First-principles data

formula	symmetry	case	method	largest moment of an atom by PBEsol+U+V [μB]
Fe2VS4	Cc	element: Fe	PBEsol+U+V (U and V by linear response)	3.72
CrMoO3	R-3	element: Mo	PBEsol+U+V (U and V by linear response)	2.49
F6 Fe1 Hf1	#71	-	PBEsol+U+V (U and V by linear response)	3.48
Mn1 O4 Ru1	#88	element: Ru	PBEsol+U+V (U and V by linear response)	2.80
Co2 Li1 O4	#74	element: Co	PBEsol+U+V (U and V by linear response)	1.28
Fe4 O5	#63	element: Fe	PBEsol+U+V (U and V by linear response)	3.86
KFe3O6	C2/m	element: Fe	PBEsol+U+V (U and V by linear response)	3.88
Mn1 O4 S1	#31	-	PBEsol+U+V (U and V by linear response)	4.26